According to r2SCAN, the neutral S self-interstitial in lead tin sulfide (Pb3Sn2S5) in C2/m, no. 12 (30 atoms per supercell) has a largest displacement of a host atom of 1.012 Å. According to PBEsol, neutral interstitial Li in aluminum indium phosphide (Al3InP4) in P-43m, no. 215 (32 atoms per supercell) has a largest displacement of a host atom of 0.087 Å. At the r2SCAN level, neutral interstitial Cu in Ge5SiN8 in Pm, no. 6 (28 atoms per supercell) shows a largest displacement of a host atom of 0.395 Å. According to PBE, a neutral Li interstitial in SiO2 in Pna21 (24-atom cell) has a largest displacement of a host atom of 0.237 Å. At the PBEsol level, neutral interstitial Li in indium aluminum sulfide (InAlS3) in P6_3/mmc, no. 194 (30 atoms per supercell) shows a largest displacement of a host atom of 0.164 Å. At the PBEsol level, the neutral O vacancy (site 2 of 4) in Mg4GeSiO8 in P3m1, no. 156 (28 atoms per supercell) shows a largest displacement of a host atom of 0.169 Å. At the PBEsol level, the neutral Ba self-interstitial in barium silicide (Ba3Si4) in P4_2/mnm, no. 136 (28 atoms per supercell) shows a largest displacement of a host atom of 1.470 Å. According to r2SCAN, neutral C on the Si site (site 3 of 3) in Ge2Si3C3Sn2 in P3m1, no. 156 (30 atoms per supercell) has a largest displacement of a host atom of 0.298 Å. According to PBE, the neutral C self-interstitial in niobium molybdenum aluminum carbide (NbMoAlC) in P-6m2, no. 187 (32 atoms per supercell) has a largest displacement of a host atom of 0.191 Å. At the PBEsol level, the neutral C self-interstitial in TiNbCN in R3m, no. 160 (28 atoms per supercell) shows a largest displacement of a host atom of 0.399 Å. At the r2SCAN level, neutral interstitial B in MnP-type PdGe in Pnma, no. 62 (32 atoms per supercell) shows a largest displacement of a host atom of 0.301 Å. At the PBEsol level, neutral interstitial B in zirconium nitride (ZrN) in P6_3/mmc, no. 194 (36 atoms per supercell) shows a largest displacement of a host atom of 0.402 Å. According to PBEsol, neutral interstitial O in In4P3As in R-3m, no. 166 (32 atoms per supercell) has a largest displacement of a host atom of 0.852 Å. At the PBEsol level, the neutral N self-interstitial in hafnium zirconium nitride (HfZr2N3) in P-3m1, no. 164 (24 atoms per supercell) shows a largest displacement of a host atom of 0.303 Å. At the PBE level, a neutral Li interstitial in LaCrO3 in R-3c (30-atom cell) shows a largest displacement of a host atom of 0.489 Å. At the rev-vdW-DF2 level, the neutral Mo self-interstitial in tungsten molybdenum selenide (WMoSe4) in Pmmn, no. 59 (24 atoms per supercell) shows a largest displacement of a host atom of 1.047 Å.